DFT results

According to DFT (r2SCAN), Ti₆Ru₃ZnAl₂(103) [I4/mmm, no. 139] has a surface formation energy of 1.9 J/m2.
According to hybrid DFT (HSE06), a neutral O vacancy in InAl(BO3)2 [R-3] has a total magnetic moment difference (cell with one vacancy minus perfect cell) of 0.00 μB.
At the DD-r2SCANH with spin-orbit coupling level, α′-P4Se3 [Pnma] shows a DD-r²SCANH direct–fundamental gap difference E_g,dir − E_g of 0.00 eV.
According to DFT (r2SCAN), LiNi₂SbTe₂ [P6₃/mmc, no. 194] has a total magnetic moment per atom of 0.0 μB per atom.
At the r2SCAN+rVV10 level, Ba₃ScRuAsO₄ [P4/nmm, no. 129] shows a formation energy ΔE_cp relative to the most competing phases of 13 meV/atom and a N(E_F) of 0.09 per eV per atom.
Experimentally, ScTe (hexagonal, P63/mmc) has a density of 5.65 g/cm³ (298 K). According to DFT (PBEsol), ScTe [P4/nmm, no. 129] has a D_calc of 5.93 g/cc, a formation energy ΔE_cp relative to the most competing phases of 43 meV/atom and a N(E_F) of 0.63 per eV per atom.
At the DFT (r2SCAN) level, Mg₃Zr₄N₇ [R3m, no. 160] shows a D_calc of 5.04 g/cc, a formation energy ΔE_cp relative to the most competing phases of 109 meV/atom, a cohesion energy of 5.95 eV/atom and a N(E_F) of 0.09 per eV per atom.
At the G₀W₀@r2SCAN level, HgGaS₂Cl [Pnnm, no. 58] shows a computed QP gap at the G0W0 level of 2.47 eV.
According to DFT (r2SCAN), ScZrSi₃Cl [Cmcm, no. 63] has a total magnetic moment per atom of 0.0 μB per atom.
According to r2SCAN+rVV10, OsInGa₂(210) [Pmn2₁, no. 31] has a surface formation energy of 1.8 J/m2.
At the DFT (r2SCAN) level, SrN₂ [I4/mmm, no. 139] shows a largest local moment of 0.27 μB, a magnetisation μ_0M of 0.00 T, a magnitude of the spin polarisation of the Fermi-level density of states of 0.00 % and a lowest energy among non-FM spin configurations, referenced to FM of -65 meV per magnetic atom.
At the r2SCAN+rVV10 level, Cs₂PtTe₂S [P1̄, no. 2] shows a total magnetic moment per atom of 0.0 μB per atom.
At the hybrid DFT (HSE06) level, Cr₃(BO₃)₂ [Pnnm, no. 58] shows a largest local moment of 3.17 μB, a magnetisation μ_0M of 0.00 T and a lowest energy among non-FM spin configurations, referenced to FM of -52 meV per magnetic atom.
At the DFT (r2SCAN) level, YCu₃Au₂(112̄3) [R3m, no. 160] shows a surface formation energy of 1.4 J/m2.
At the r2SCAN+U level, GaTi₁₅O₃₂ [Pm, no. 6] (remark: the magnetic order is undecided) shows a total magnetic moment per atom of 0.0 μB per atom.
At the r2SCAN+rVV10 with independent particles and HSE06's gap level, TiSn₅O₁₂ [P2/c, no. 13] (gap: HSE06, wavelength: 589, thickness: 500) shows a polarization anisotropy of the absorption onset of 0.46 eV, an α(589 nm) of 0.00 per μm, a theoretical maximum solar cell efficiency for a film 500 nm thick of 0.0 %, an ion-clamped dielectric constant within the independent-particle approximation (IPA) of 4.10 and a constringence of 29.4.